Calculated properties

An O atom (bonded to 2 In and 1 Ga; 2.89 Å from the defect) at an O vacancy holding two H (charge +2; as one H on metal and a hydroxyl; the missing O was bonded to 2 In and 1 Zn; nearest metals In at 2.1 Å, Zn at 2.1 Å, In at 2.2 Å, Ga at 2.9 Å and Zn at 3.4 Å) in a-InGaZnO<sub>4</sub> (cooling rate 3 K/ps) was studied in HSE06 on r2SCAN geometries (remark: such values missed their lab check; a learned potential made the glass), where its C_Q(¹⁷O) equals 5.29 MHz.